DFT results

When Fe9Ga7 (Cmmm) is calculated with r2SCAN, the bulk modulus is 140 GPa.